Computed values

| Crystal | System | Theory | Remark | Result |
|---|---|---|---|---|
| interstitial oxygen impurity at the Σ17 asymmetric grain boundary (1 -5 5)/(-7 -1 1) in body-centred cubic molybdenum, misorientation angle 61.9° | site ranked 32 of 60 by stability with a machine-learned interatomic potential (1 = most stable), 0.71 solute atoms/nm² | LAK + Landauer transport | the same calculation in r2SCAN missed its lab check on pure metals' clean boundaries | specific resistance added to the clean boundary's 0.074 fΩ m²; specific resistance 1.10 fΩ m²; mean electron reflection probability (incident from the (1 -5 5) grain) 54.8 %; mean electron reflection probability (incident from the (-7 -1 1) grain) 57.4 %; Landauer conductance per area 0.5109 ×10¹⁵ S/m² |
| C interstitial at the asymmetric 22° (10 -9 -1 7)/(5 -11 6 7) grain boundary in hcp Ru | site ranked 2 of 101 by stability with a machine-learned interatomic potential (1 = most stable), 0.84 solute atoms/nm² | r2SCAN + Landauer transport | this method missed its lab check on pure metals' clean boundaries; the solute changed the boundary's structure; may not be converged | specific resistance added to the clean boundary's -0.020 fΩ m²; specific resistance 0.643 fΩ m²; mean electron reflection probability (incident from the (10 -9 -1 7) grain) 49.9 %; mean electron reflection probability (incident from the (5 -11 6 7) grain) 51.1 %; Landauer conductance per area 0.7863 ×10¹⁵ S/m² |
| Ti at the Σ7(321)[-111] symmetric tilt GB in fcc Cu | substitutional at Cu site, 1.05 solute atoms/nm² | r2SCAN + Landauer transport | this method missed its lab check on pure metals' clean boundaries; may not be converged | specific resistance added to the clean boundary's 0.127 fΩ m²; specific resistance 0.284 fΩ m²; mean electron reflection probability 24.5 %; Landauer conductance per area 0.8639 ×10¹⁵ S/m² |